crystal  space group  theory  unsigned quadrupole coupling constant (QCC) of As [MHz]  highest As NQR frequency [MHz]
orthorhombic TlWAsO₆  Ima2  r2SCAN  22.7  11.5